{"formula": "TiWNi2B2", "sg": "Pmn21", "xc": "r2SCAN meta-GGA", "magnetic moment [μB per atom]": 0.00}
{"formula": "Mg4NiSiH4", "sg": "C2/m", "xc": "r2SCAN meta-GGA", "magnetic moment [μB per atom]": 0.00}
{"formula": "K3GaF6", "sg": "Fm-3m", "xc": "r²SCAN+rVV10", "magnetic moment [μB per atom]": 0.00}
{"formula": "IrPtAl2", "sg": "Fm-3m", "xc": "r2SCAN meta-GGA", "magnetic moment [μB per atom]": 0.00}
{"formula": "TlTaF6", "sg": "Fm-3m", "xc": "r2SCAN meta-GGA", "magnetic moment [μB per atom]": 0.00}
{"formula": "Gd3(BO3)S3", "sg": "P-1", "xc": "r2SCAN meta-GGA", "remark": "the magnetic order is undecided", "magnetic moment [μB per atom]": 0.00}
{"formula": "U3Pt3Ga8", "sg": "Imm2", "xc": "r2SCAN meta-GGA", "magnetic moment [μB per atom]": 0.00}
{"formula": "RbCrF4", "sg": "P4/mbm", "xc": "r²SCAN+rVV10", "magnetic moment [μB per atom]": 0.00}
{"formula": "CoCrN2", "sg": "I-42d", "xc": "r²SCANh", "magnetic moment [μB per atom]": 0.25}
{"formula": "YScAl4", "sg": "F-43m", "xc": "r2SCAN meta-GGA", "magnetic moment [μB per atom]": 0.00}
{"formula": "NaEu3GdS5", "sg": "Cm", "xc": "GGA-PBE", "magnetic moment [μB per atom]": 1.40}
{"formula": "CaEu3Pt4", "sg": "Pmm2", "xc": "GGA-PBE", "magnetic moment [μB per atom]": 0.00}
{"formula": "Ti2WAu", "sg": "Fm-3m", "xc": "r2SCAN meta-GGA", "magnetic moment [μB per atom]": 0.00}
{"formula": "Sc2C", "sg": "P63mc", "xc": "r²SCAN+rVV10", "magnetic moment [μB per atom]": 0.00}
{"formula": "CsPO3", "sg": "Pbcm", "xc": "r2SCAN meta-GGA", "magnetic moment [μB per atom]": 0.00}
{"formula": "AlO(OH)", "sg": "I212121", "xc": "GGA-PBE", "magnetic moment [μB per atom]": 0.00}